Task: estimate the r²SCAN result for NbP (space group P-6m2, no. 187).
Answer: density 6.42 g/cm³, energy above competing phases 11 meV/atom, cohesive energy 6.01 eV/atom and states at Fermi level 0.19 per eV per atom
Measurements on NbP (tetragonal, I41md) find a density of 6.5 g/cm³ (298 K).

Q: What does r²SCAN give for ordered Cd0.25Zn0.75Se (space group I-42m, no. 121)?
A: The density is 5.38 g/cm³, the energy above competing phases is 8 meV/atom and the cohesive energy is 2.77 eV/atom.

Task: estimate the r²SCAN+D4 result for Bi2SbTe3 (space group P-3m1, no. 164).
Answer: density 7.40 g/cm³, energy above competing phases 8 meV/atom and states at Fermi level 0.02 per eV per atom

Q: What does r²SCAN give for C15 HfNi2 (space group Fd-3m, no. 227)?
A: The density is 12.15 g/cm³, the energy above competing phases is 42 meV/atom, the cohesive energy is 5.68 eV/atom and the states at Fermi level is 0.57 per eV per atom.

Q: What does r²SCAN give for CuZr4S8 (space group F-43m, no. 216)?
A: The density is 4.02 g/cm³, the energy above competing phases is -4 meV/atom, the cohesive energy is 5.53 eV/atom and the states at Fermi level is 0.28 per eV per atom.

Task: estimate the r²SCAN result for Hf3C2O (space group P-3m1, no. 164).
Answer: density 12.90 g/cm³, energy above competing phases 68 meV/atom, cohesive energy 7.89 eV/atom and states at Fermi level 0.23 per eV per atom

Q: What does r²SCAN+rVV10 give for Ga15OsSe40 (space group P1)?
A: The density is 5.10 g/cm³, the energy above competing phases is 65 meV/atom and the cohesive energy is 3.31 eV/atom.

Q: What does r²SCAN give for Ba2Bi2O5 (space group P2_1/c, no. 14)?
A: The density is 7.56 g/cm³, the energy above competing phases is -21 meV/atom and the cohesive energy is 4.61 eV/atom.

Task: estimate the r²SCAN+rVV10 result for α-PbO2-type GeO2.
Answer: density 6.38 g/cm³, energy above competing phases 33 meV/atom and cohesive energy 5.12 eV/atom
Experiment gives GeO2 (phase not stated) a density of 4.25 g/cm³ and a cohesive energy of 5.01 eV per atom (heats of formation).

Task: estimate the PBE0 result for Ba8Sr23TiO32 (space group Pmmm, no. 47).
Answer: density 5.29 g/cm³ and energy above competing phases 90 meV/atom

Task: estimate the r²SCAN result for ScCuGe (space group P-62m, no. 189).
Answer: density 6.23 g/cm³, energy above competing phases -62 meV/atom, cohesive energy 4.64 eV/atom and states at Fermi level 0.15 per eV per atom

Task: estimate the r²SCAN result for IrCuGe24Si32P6 (space group P1).
Answer: density 3.86 g/cm³, energy above competing phases 100 meV/atom and cohesive energy 4.26 eV/atom

Q: What does r²SCAN give for ZrFe3Ge2 (space group P6/mmm, no. 191)?
A: The density is 7.66 g/cm³, the energy above competing phases is 84 meV/atom, the cohesive energy is 4.83 eV/atom and the states at Fermi level is 0.24 per eV per atom.

Task: estimate the r²SCAN+rVV10 result for Cu2HfSe3 (space group C2/m, no. 12).
Answer: density 7.35 g/cm³, energy above competing phases -1 meV/atom and cohesive energy 4.69 eV/atom

Q: What does r²SCAN give for ordered Hf0.9375Zr0.0625O2 (space group Im-3m, no. 229)?
A: The density is 10.63 g/cm³ and the energy above competing phases is 78 meV/atom.

Q: What does r²SCAN+rVV10 give for HgZn2Se3 (space group Cc, no. 9)?
A: The density is 6.45 g/cm³, the energy above competing phases is 15 meV/atom and the cohesive energy is 2.66 eV/atom.